Simulation summary

transition-state theory on rev-vdW-DF2//r2SCAN+rVV10 gives the reaction MoO2Cl2 → MoO2Cl* + Cl* at a full inhibitor layer of aniline (bound by aniline → C6H6N* + ½ H2; 1.9 per nm²), less one molecule per cell, on clean Ru(0001) (supercell area 1.57 nm², p_gas = 10 Pa) (remark: not checked against measurements; an upper limit; with estimated vibrations) a base-10 logarithm of the reactive sticking coefficient, 400 °C of 0.0.
transition-state theory on optB88-vdW//r2SCAN+rVV10 gives the reaction [C4H11O3Si]* + Ru(tmm)(CO)3 → [C4H11O3Si]Ru(tmm)(CO)2* + CO (Ru(tmm)(CO)3 = tricarbonyl(trimethylenemethane)ruthenium) at a full inhibitor layer of butyltrihydroxysilane (bound by Si(nBu)(OH)3 → SiC4H11O3* + ½ H2; 5.6 per nm²) on clean TiN(100) surface (supercell area 1.78 nm², p_gas = 10 Pa) (remark: not checked against measurements; from a constrained structure, not a true saddle; with estimated vibrations) a base-10 logarithm of the reactive sticking coefficient, 250 °C of -81.8.
transition-state theory with Eckart tunneling on ωB97M-V//ωB97X-D3(BJ) predicts that the gas-phase reaction CoCp(CO) + Si(NH2)(OSiH3)3 → CoH(NHSi(OSiH3)3)Cp(CO) (second reactant: a molecular model of an amino group on oxide; surface modeled: silicon oxynitride) (remark: not checked against measurements; needs a change of spin, so may be far slower) has a log₁₀ reaction probability per collision (100 °C, singlet surface, high-pressure limit) of -19.4, a log₁₀ reaction probability per collision (200 °C, singlet surface, high-pressure limit) of -17.2, a log₁₀ reaction probability per collision (300 °C, singlet surface, high-pressure limit) of -15.7 and a log₁₀ reaction probability per collision (400 °C, singlet surface, high-pressure limit) of -14.7.
transition-state theory with Eckart tunneling on ωB97M-V//ωB97X-D3(BJ) predicts that the gas-phase reaction Al(CH3CH(CH3)O)(CH3)2 + Si(OH)(CH3)(OSiH3)2 → Al(OSi(CH3)(OSiH3)2)(CH3CH(CH3)O)(CH3) + CH4 (second reactant: a molecular model of a silanol beside a methyl; surface modeled: a low-k organosilicate) (remark: not checked against measurements; overstated, as the saddle lies below the reactants) has a log10 of the per-collision reaction probability at 100 °C in the high-pressure limit of -4.0, a log10 of the per-collision reaction probability at 200 °C in the high-pressure limit of -5.1, a log10 of the per-collision reaction probability at 300 °C in the high-pressure limit of -5.8 and a log10 of the per-collision reaction probability at 400 °C in the high-pressure limit of -6.2.
transition-state theory with Eckart tunneling on ωB97M-V//ωB97X-D3(BJ) gives the abstraction MoO2I2(g) + CH3(g) → MoO2I(g) + CH3I(g) (remark: not checked against measurements; part of the path wasn't followed, so the barrier may be higher) a log10 of the per-collision reaction probability at 100 °C in the high-pressure limit of -6.9, a log10 of the per-collision reaction probability at 200 °C in the high-pressure limit of -6.2, a log10 of the per-collision reaction probability at 300 °C in the high-pressure limit of -5.7 and a log10 of the per-collision reaction probability at 400 °C in the high-pressure limit of -5.4.
transition-state theory with Eckart tunneling on ωB97M-V//ωB97X-D3(BJ) gives the gas-phase reaction Hf(N(CH3)2)3Cp + cyclo[NHSiH2NHSiH2] → Hf(cyclo[NSiH2NHSiH2])(N(CH3)2)2Cp + HN(CH3)2 (second reactant: a molecular model of a silazane ring of two Si; surface modeled: silicon nitride) (remark: not checked against measurements; a structure keeps a stray imaginary mode) a log10 of the per-collision reaction probability at 100 °C in the high-pressure limit of -8.6, a log10 of the per-collision reaction probability at 200 °C in the high-pressure limit of -8.3, a log10 of the per-collision reaction probability at 300 °C in the high-pressure limit of -8.1 and a log10 of the per-collision reaction probability at 400 °C in the high-pressure limit of -7.9.
transition-state theory on HSE06-D3(BJ)//r2SCAN+rVV10 gives the reaction MoCl5 → MoCl4* + Cl* (with one of the surface's O pulled off it and onto the Mo in the product's settled form) on amorphous Ta2O5 with 4.7 OH per nm² (1.27 nm² cell, gas at 10 Pa) (remark: r2SCAN+rVV10 missed its lab check on sticking probabilities; a higher saddle may lie on the way; an upper limit; no saddle was found; one patch of a glass that a learned potential made; other bonds change too; the slab has a lower form) a base-10 logarithm of the reactive sticking coefficient, 250 °C of 0.0.
transition-state theory on r2SCAN+rVV10 gives the reaction [C5H7O2]* + Mo(PhEt)2 → [C5H7O2]Mo(PhEt)* + PhEt (Mo(PhEt)2 = bis(ethylbenzene)molybdenum) at a full inhibitor layer of acetylacetone (enol) (bound by Hacac + OH* → C5H7O2* + H2O; 3.6 per nm²) on non-crystalline Al2O3 with 7.2 surface OH groups per square nanometer (supercell area 1.11 nm², p_gas = 10 Pa) (remark: not checked against measurements; from a constrained structure, not a true saddle; one patch of a glass that a learned potential made; the slab has a lower form; the top may be a constrained point on the way into the layer; the true top may be higher; with estimated vibrations) a base-10 logarithm of the reactive sticking coefficient, 250 °C of -23.0.
transition-state theory with Eckart tunneling on ωB97M-V//ωB97X-D3(BJ) predicts that the gas-phase reaction Ru(chd)(CO)2 + B(OH)(OSiH3)2 → RuH(OB(OSiH3)2)(chd)(CO)2 (second reactant: a molecular model of boron's hydroxyl; surface modeled: silica; chd: 1,3-cyclohexadiene) (remark: not checked against measurements) has a log10 of the per-collision reaction probability at 100 °C in the high-pressure limit of -16.3, a log10 of the per-collision reaction probability at 200 °C in the high-pressure limit of -14.4, a log10 of the per-collision reaction probability at 300 °C in the high-pressure limit of -13.1 and a log10 of the per-collision reaction probability at 400 °C in the high-pressure limit of -12.1.
transition-state theory on optB88-vdW//r2SCAN+rVV10 predicts that the reaction F* + BuSH → SBu* + HF (BuSH = butanethiol) on non-crystalline HfO2 with an areal fluorine density of 6.7 atoms nm⁻² (supercell area 1.19 nm², p_gas = 10 Pa) (remark: r2SCAN+rVV10 missed its lab check on sticking probabilities; one patch of a glass that a learned potential made; the slab has a lower form) has a base-10 logarithm of the reactive sticking coefficient, 250 °C of -9.5.
transition-state theory with Eckart tunneling on ωB97M-V//ωB97X-D3(BJ) gives the gas-phase reaction Ru(C2H5)Cp(CO)2 + SiF(OSiH3)3 → RuCpF(CO)2 + Si(OSiH3)3(CH2CH3) (second reactant: a molecular model of a fluoride; surface modeled: silica) (remark: not checked against measurements; part of the path wasn't followed, so the barrier may be higher) a log10 of the per-collision reaction probability at 100 °C in the high-pressure limit of -33.6, a log10 of the per-collision reaction probability at 200 °C in the high-pressure limit of -28.1, a log10 of the per-collision reaction probability at 300 °C in the high-pressure limit of -24.5 and a log10 of the per-collision reaction probability at 400 °C in the high-pressure limit of -21.9.
transition-state theory on optB88-vdW//r2SCAN+rVV10 predicts that the reaction Mo(C6H6)2 → C12H11Mo* + H* (by C-H scission) at a full inhibitor layer of butanethiol (bound by BuSH → C4H9S* + ½ H2; 5.9 per nm²) on clean Mo(110) (supercell area 1.54 nm², p_gas = 10 Pa) (remark: not checked against measurements; a structure isn't fully relaxed; from a constrained structure, not a true saddle; the inhibitors move aside, over an unknown barrier; with estimated vibrations) has a base-10 logarithm of the reactive sticking coefficient, 250 °C of -66.6.
transition-state theory on r2SCAN+rVV10 gives the reaction O-H* + HfCp2Me2 → O-Hf(C5H5)2Me* + CH4 (HfCp2Me2 = bis(cyclopentadienyl)dimethylhafnium) at a full inhibitor layer of bis(dimethylamino)dimethylsilane (bound by SiMe2(NMe2)2 + H* → SiC4H12N* + C2H7N; 2.1 per nm²), less one molecule per cell, on amorphous SiO2 with 4.1 OH per nm² (1.45 nm² cell, gas at 10 Pa) (remark: not checked against measurements; one patch of a glass that a learned potential made; the reference layer relaxed to a lower form; the slab has a lower form; with estimated vibrations) a base-10 logarithm of the reactive sticking coefficient, 250 °C of -6.1.
transition-state theory with Eckart tunneling on ωB97M-V//ωB97X-D3(BJ) gives the gas-phase abstraction Si(CH3)3(N(CH3)2) + OH → Si(CH2)(CH3)2(N(CH3)2) + H2O a log10 of the per-collision reaction probability at 100 °C in the high-pressure limit of -3.9, a log10 of the per-collision reaction probability at 200 °C in the high-pressure limit of -4.0, a log10 of the per-collision reaction probability at 300 °C in the high-pressure limit of -4.1 and a log10 of the per-collision reaction probability at 400 °C in the high-pressure limit of -4.1.
transition-state theory on HSE06-D3(BJ)//r2SCAN+rVV10 predicts that the reaction O-H* + HfCl4 → O-HfCl3* + HCl at a full inhibitor layer of trimethoxy(propyl)silane (bound by Si(nPr)(OMe)3 + H* → SiC5H13O2* + CH4O; 2.3 per nm²), less one molecule per cell, on hydroxylated monoclinic ZrO2(-111), with 4.5 bridging OH per nm² (1.33 nm² cell, gas at 10 Pa) (remark: not checked against measurements; no saddle was found; the products lie above the transition state; with estimated vibrations) has a base-10 logarithm of the reactive sticking coefficient, 250 °C of 0.0.
transition-state theory with Eckart tunneling on ωB97M-V//ωB97X-D3(BJ) predicts that the gas-phase silylation Ir(MeCp)(chd) + SiH4 → Ir(SiH3)(chd) + MeCpH (MeCpH: 1-methylcyclopentadiene, chd: 1,3-cyclohexadiene) (remark: not checked against measurements; in ωB97M-V at 300 °C it's limited by the products' separation, so only an upper bound; part of the path wasn't followed, so the barrier may be higher) has a log10 of the per-collision reaction probability at 100 °C in the high-pressure limit of -27.0, a log10 of the per-collision reaction probability at 200 °C in the high-pressure limit of -20.7, a log10 of the per-collision reaction probability at 300 °C in the high-pressure limit of -16.6 and a log10 of the per-collision reaction probability at 400 °C in the high-pressure limit of -13.7.
transition-state theory on ωB97M-V//r2SCAN+rVV10 predicts that the reaction N-H* + HfCp(NMe2)3 → N-Hf(C5H5)(NMe2)2* + HNMe2 (HfCp(NMe2)3 = (cyclopentadienyl)tris(dimethylamido)hafnium) at a full inhibitor layer of methanesulfonic acid (bound by MeSO3H + NH2* → CH3SO3* + NH3; 3.4 per nm²), less one molecule per cell, on NH2/NH-terminated amorphous Si3N4 (4.3 NH2/nm², 4.3 NH/nm²) (supercell area 1.16 nm², p_gas = 10 Pa) (remark: not checked against measurements; its edge-sharing tetrahedra may be unusually reactive; no saddle was found; one patch of a glass that a learned potential made; the products lie above the transition state; the slab has a lower form; with estimated vibrations) has a base-10 logarithm of the reactive sticking coefficient, 250 °C of -17.5.
transition-state theory with Eckart tunneling on ωB97M-V//ωB97X-D3(BJ) gives the formation of NiH(CH3O)(CO)3 from Ni(CO)3 and CH3OH by gas-phase oxidative addition (remark: this method missed its lab check on rates; a far lower saddle may exist; may be far slower at low pressure) a log10 of the per-collision reaction probability at 100 °C in the high-pressure limit of -28.5, a log10 of the per-collision reaction probability at 200 °C in the high-pressure limit of -23.4, a log10 of the per-collision reaction probability at 300 °C in the high-pressure limit of -20.1 and a log10 of the per-collision reaction probability at 400 °C in the high-pressure limit of -17.7.
transition-state theory with Eckart tunneling on ωB97M-V//ωB97X-D3(BJ) gives the silylation channel of the gas-phase YCl3 + Si2H6 reaction leading to Y(SiH3)Cl2 + SiH3Cl (remark: not checked against measurements) a log10 of the per-collision reaction probability at 100 °C in the high-pressure limit of -18.9, a log10 of the per-collision reaction probability at 200 °C in the high-pressure limit of -15.9, a log10 of the per-collision reaction probability at 300 °C in the high-pressure limit of -13.9 and a log10 of the per-collision reaction probability at 400 °C in the high-pressure limit of -12.6.
transition-state theory with Eckart tunneling on ωB97M-V//ωB97X-D3(BJ) gives the gas-phase abstraction Ru(cymene)(tmm) + H → Ru(cyclo[C(CH(CH2)(CH3))CHCHC(CH3)CHCH])(tmm) + H2 (cymene: p-cymene, tmm: trimethylenemethane) (remark: not checked against measurements) a log10 of the per-collision reaction probability at 100 °C in the high-pressure limit of -7.6, a log10 of the per-collision reaction probability at 200 °C in the high-pressure limit of -6.6, a log10 of the per-collision reaction probability at 300 °C in the high-pressure limit of -5.9 and a log10 of the per-collision reaction probability at 400 °C in the high-pressure limit of -5.3.
transition-state theory with Eckart tunneling on ωB97M-V//ωB97X-D3(BJ) (ωB97X-V for some structures) gives the formation of W(SiH3)2(CO)5 from W(CO)5 and Si2H6 by gas-phase oxidative addition (remark: this method missed its lab check on rates; overstated, as the saddle lies below the reactants; may be far slower at low pressure) a log10 of the per-collision reaction probability at 100 °C in the high-pressure limit of -2.0, a log10 of the per-collision reaction probability at 200 °C in the high-pressure limit of -2.6, a log10 of the per-collision reaction probability at 300 °C in the high-pressure limit of -3.0 and a log10 of the per-collision reaction probability at 400 °C in the high-pressure limit of -3.2.
transition-state theory with Eckart tunneling on ωB97M-V//ωB97X-D3(BJ) gives the gas-phase reaction SiCl(CH3)3 + Si(NH2)4 → Si(CH3)3(NH2) + SiCl(NH2)3 (second reactant: a molecular model of an amino group; surface modeled: silicon nitride) (remark: not checked against measurements) a log10 of the per-collision reaction probability at 100 °C in the high-pressure limit of -16.3, a log10 of the per-collision reaction probability at 200 °C in the high-pressure limit of -14.2, a log10 of the per-collision reaction probability at 300 °C in the high-pressure limit of -12.8 and a log10 of the per-collision reaction probability at 400 °C in the high-pressure limit of -11.8.
transition-state theory with Eckart tunneling on ωB97M-V//ωB97X-D3(BJ) gives the gas-phase ligand exchange SiH3N(CH3)2 + Al(CH3)3 → SiH3CH3 + Al(N(CH3)2)(CH3)2 (remark: not checked against measurements; overstated, as the saddle lies below the reactants) a log10 of the per-collision reaction probability at 100 °C in the high-pressure limit of -8.6, a log10 of the per-collision reaction probability at 200 °C in the high-pressure limit of -8.3, a log10 of the per-collision reaction probability at 300 °C in the high-pressure limit of -8.0 and a log10 of the per-collision reaction probability at 400 °C in the high-pressure limit of -7.8.
transition-state theory with Eckart tunneling on ωB97M-V//ωB97X-D3(BJ) predicts that the gas-phase ligand-exchange reaction AlF3 + SiH2I2 → AlF2I + SiH2FI (remark: not checked against measurements; overstated, as the saddle lies below the reactants) has a log10 of the per-collision reaction probability at 100 °C in the high-pressure limit of -4.3, a log10 of the per-collision reaction probability at 200 °C in the high-pressure limit of -4.4, a log10 of the per-collision reaction probability at 300 °C in the high-pressure limit of -4.5 and a log10 of the per-collision reaction probability at 400 °C in the high-pressure limit of -4.6.
transition-state theory with Eckart tunneling on ωB97M-V//ωB97X-D3(BJ) predicts that the gas-phase reaction Si(CH3)3(NHSi(CH3)3) + Si(CH3)(OSiH3)3 → Si(CH3)4 + Si(CH3)3(NHSi(OSiH3)3) (second reactant: a molecular model of a methyl; surface modeled: a low-k organosilicate) (remark: not checked against measurements) has a log10 of the per-collision reaction probability at 100 °C in the high-pressure limit of -42.4, a log10 of the per-collision reaction probability at 200 °C in the high-pressure limit of -35.5, a log10 of the per-collision reaction probability at 300 °C in the high-pressure limit of -30.9 and a log10 of the per-collision reaction probability at 400 °C in the high-pressure limit of -27.7.
transition-state theory on rev-vdW-DF2//r2SCAN+rVV10 gives the reaction Mo(CO)6 → Mo(CO)5* + CO* at a full inhibitor layer of benzotriazole (bound by benzotriazole → C6H5N3*; 2.0 per nm²), less one molecule per cell, on clean W(110) (supercell area 1.48 nm², p_gas = 10 Pa) (remark: not checked against measurements; an upper limit; with estimated vibrations) a base-10 logarithm of the reactive sticking coefficient, 250 °C of 0.0.
transition-state theory with Eckart tunneling on ωB97M-V//ωB97X-D3(BJ) gives the gas-phase reaction Hf(N(CH3)2)3Cp + cyclo[NHSiH2NHSiH2] → Hf(cyclo[NSiH2NHSiH2])(N(CH3)2)3 + CpH (second reactant: a molecular model of a silazane ring of two Si; surface modeled: silicon nitride) (remark: not checked against measurements; a structure keeps a stray imaginary mode) a log10 of the per-collision reaction probability at 100 °C in the high-pressure limit of -20.6, a log10 of the per-collision reaction probability at 200 °C in the high-pressure limit of -17.7, a log10 of the per-collision reaction probability at 300 °C in the high-pressure limit of -15.8 and a log10 of the per-collision reaction probability at 400 °C in the high-pressure limit of -14.4.
transition-state theory with Eckart tunneling on ωB97M-V//ωB97X-D3(BJ) predicts that the silylation channel of the gas-phase HfF4 + SiH4 reaction leading to Hf(SiH3)F3 + HF (remark: not checked against measurements) has a log10 of the per-collision reaction probability at 100 °C in the high-pressure limit of -31.3, a log10 of the per-collision reaction probability at 200 °C in the high-pressure limit of -25.2, a log10 of the per-collision reaction probability at 300 °C in the high-pressure limit of -21.3 and a log10 of the per-collision reaction probability at 400 °C in the high-pressure limit of -18.5.
transition-state theory with Eckart tunneling on ωB97M-V//ωB97X-D3(BJ) gives the gas-phase reaction H2O + Si(OH)3(Si(OH)3) → SiH(OH)3 + Si(OH)4 (second reactant: a molecular model of an oxygen vacancy, which is an Si-Si bond; surface modeled: silica) (remark: not checked against measurements) a log10 of the per-collision reaction probability at 100 °C in the high-pressure limit of -21.9, a log10 of the per-collision reaction probability at 200 °C in the high-pressure limit of -18.4, a log10 of the per-collision reaction probability at 300 °C in the high-pressure limit of -16.1 and a log10 of the per-collision reaction probability at 400 °C in the high-pressure limit of -14.4.
transition-state theory with Eckart tunneling on ωB97M-V//ωB97X-D3(BJ) gives the gas-phase reaction Hf(CH3O)3Cp + cyclo[OSiH2OSiH2OSiH2] → Hf(OSiH2OSiH2OSiH2(cyclo[CHCHCHCHCH]))(CH3O)3 (second reactant: a molecular model of a siloxane ring of three Si; surface modeled: silica) (remark: not checked against measurements) a log10 of the per-collision reaction probability at 100 °C in the high-pressure limit of -24.6, a log10 of the per-collision reaction probability at 200 °C in the high-pressure limit of -20.8, a log10 of the per-collision reaction probability at 300 °C in the high-pressure limit of -18.3 and a log10 of the per-collision reaction probability at 400 °C in the high-pressure limit of -16.5.
transition-state theory with Eckart tunneling on ωB97M-V//ωB97X-D3(BJ) predicts that the gas-phase protolysis WH2Cp2 + HCl → WH2CpCl + CpH (remark: this method missed its lab check on rates; a far lower saddle may exist) has a log10 of the per-collision reaction probability at 100 °C in the high-pressure limit of -19.8, a log10 of the per-collision reaction probability at 200 °C in the high-pressure limit of -16.4, a log10 of the per-collision reaction probability at 300 °C in the high-pressure limit of -14.2 and a log10 of the per-collision reaction probability at 400 °C in the high-pressure limit of -12.7.
transition-state theory with Eckart tunneling on ωB97M-V//ωB97X-D3(BJ) gives the gas-phase metathesis [Pt(acac)2] + AlH3 → [PtH(acac)] + AlH2(acac) (acac: acetylacetonate) (remark: not checked against measurements; a far lower saddle may exist; overstated, as the saddle lies below the reactants) a log10 of the per-collision reaction probability at 100 °C in the high-pressure limit of -1.1, a log10 of the per-collision reaction probability at 200 °C in the high-pressure limit of -1.7, a log10 of the per-collision reaction probability at 300 °C in the high-pressure limit of -2.1 and a log10 of the per-collision reaction probability at 400 °C in the high-pressure limit of -2.4.